1. Cr2AlInSe6 (Cm): rev-vdW-DF2 total magnetic moment per atom 0.60 μB per atom
2. BaEr2NiO5 (Immm), (100) surface, 3.7 Å film: r2SCAN meta-GGA total magnetic moment per atom 0.89 μB per atom
3. (1 1 0) Fe3Pt2Ni surface (P4/mmm), t_film = 5.6 Å: GGA-PBEsol total magnetic moment per atom 1.78 μB per atom
4. Ta2Cr3Fe (R-3m): DFT-LDA total magnetic moment per atom 0.17 μB per atom
5. IrCo (R-3m): HSE06 hybrid DFT total magnetic moment per atom 1.13 μB per atom
6. FePt4 (R-3m): MS-PBEl total magnetic moment per atom 0.76 μB per atom
7. Mn2SnS6 (C2/m), isolated sheet, 2 layers thick: r²SCAN+rVV10 total magnetic moment per atom 0.67 μB per atom
8. (0 0 1) potassium manganese chloride surface (P21/m), t_film = 8.0 Å: HSE06 hybrid DFT (remark: not the ground state) total magnetic moment per atom 1.00 μB per atom
9. Ru3CoAl4, (100) film, about 8 Å thick ({110} on the underlying cubic axes), with Ni for the outermost Al: HSE06 hybrid DFT total magnetic moment per atom 0.79 μB per atom
10. Ni7Zn3 (C2/m), (100) surface, 12.4 Å film: HSE06 hybrid DFT (remark: doubtful: the run may have ended in a false, metastable or unconverged electronic or spin state) total magnetic moment per atom 0.49 μB per atom
11. (10-10) Sc2TiZn6 surface (P6/mmm), t_film = 6.4 Å: HSE06 hybrid DFT total magnetic moment per atom 0.40 μB per atom
12. MnFeSnF6 (C2): HISS total magnetic moment per atom 1.00 μB per atom
13. L21 MnCo2Al: GGA-PBEsol total magnetic moment per atom 1.00 μB per atom [lab value: saturation moment per atom 1 μB]
14. (11-20) FeCo5Pd2 surface (P3m1), t_film = 3.8 Å: GGA-PBEsol total magnetic moment per atom 1.62 μB per atom
15. Fe2PtNi5 (Pbam): GGA-PBEsol total magnetic moment per atom 1.18 μB per atom
16. Hf5Mn4Ru (P4/mmm): GGA-PBEsol total magnetic moment per atom 0.26 μB per atom